Relaxed structures from a DFT study of the reaction Si3H8* → SiH3SiHSiH3* + H* on Si-terminated TaSi2(10-12) precovered with 7.9 Br per nm²

They can include metastable forms and reference structures, such as a clean host or a free molecule. Learned potentials proposed many of the starting structures, and made any amorphous part.

A slab (Br12Si60Ta27), relaxed in rev-vdW-DF2 with the first 45 atoms held:
99
Lattice="14.3049 0 0 -4.6427 10.6756 0 0 0 27.5" pbc="T T F"
Si 10.787 1.638 6
Si 6.519 2.264 6.038
Si -0.298 5.197 6
Si 9.74 5.822 6.038
Si 2.923 8.755 6
Si -1.344 9.381 6.038
Si 13.721 0.529 6.488
Si 2.636 4.087 6.488
Si 5.857 7.646 6.488
Ta 8.317 0.564 6.88
Si 4.068 1.101 6.86
Ta 11.538 4.123 6.88
Si 7.289 4.66 6.86
Ta 0.454 7.681 6.88
Si 10.509 8.218 6.86
Ta 0.257 3.004 7.31
Ta 3.478 6.563 7.31
Ta 6.698 10.121 7.31
Ta 1.67 0.107 7.74
Ta 4.891 3.665 7.74
Ta 8.112 7.224 7.74
Si 9.069 3.049 7.759
Si -2.015 6.607 7.759
Si 1.205 10.166 7.759
Si 12.182 1.921 8.132
Si 1.098 5.48 8.132
Si 4.319 9.038 8.132
Si 6.761 2.045 8.581
Si 2.493 2.671 8.62
Si 9.981 5.604 8.581
Si 5.714 6.229 8.62
Si -1.103 9.162 8.581
Si 8.935 9.788 8.62
Si 9.695 0.936 9.069
Si -1.389 4.494 9.069
Si 1.831 8.053 9.069
Si 0.042 1.508 9.442
Si 3.263 5.067 9.442
Si 6.483 8.625 9.442
Ta 4.291 0.971 9.461
Ta 7.512 4.53 9.461
Ta 10.733 8.088 9.461
Ta 10.536 3.411 9.891
Ta -0.548 6.97 9.891
Ta 2.672 10.528 9.891
Ta 0.856 4.049 10.237
Ta 11.957 0.52 10.295
Si 5.051 3.47 10.298
Si 8.272 7.001 10.314
Ta 4.086 7.604 10.302
Si -2.778 10.583 10.358
Si 8.186 2.318 10.683
Si 11.382 5.87 10.688
Si 0.305 9.425 10.697
Si 2.738 2.466 11.117
Si 9.116 9.55 11.208
Si 4.908 10.198 11.153
Si 12.767 3.076 11.321
Si 5.899 6.012 11.262
Si 1.673 6.617 11.261
Si 5.662 1.36 11.691
Si 8.885 4.898 11.706
Si -2.167 8.469 11.775
Ta 3.491 4.916 11.949
Ta 6.73 8.547 11.957
Ta 0.336 1.431 12.062
Si 10.409 1.965 12.145
Si -0.804 5.488 12.142
Si 2.471 9.013 12.092
Ta 6.517 3.771 12.394
Ta 9.766 7.323 12.384
Ta 3.271 0.306 12.58
Ta 7.916 0.843 12.808
Si 1.105 4.288 12.803
Si 12.014 0.346 12.915
Ta 11.1 4.47 12.862
Si 4.43 7.829 12.877
Ta 0.088 7.984 12.874
Si -3.736 9.849 13.129
Si 4.203 2.751 13.193
Si 7.369 6.334 13.263
Si 8.768 3.139 13.489
Si 0.971 10.31 13.466
Si 5.22 10.011 13.605
Si -2.247 6.734 13.74
Si 1.923 2.38 13.96
Br 3.782 6.151 14.322
Si 13.464 1.476 14.361
Br 9.438 8.594 14.749
Br 12.709 3.613 14.927
Br 5.65 3.424 15.026
Br 0.875 7.53 15.213
Br -1.841 10.258 15.159
Br 6.857 0.299 15.316
Br 9.564 4.324 15.284
Br 6.948 6.652 15.537
Br 1.907 2.973 16.143
Br -2.31 6.745 16.061
Br 13.336 0.651 16.462
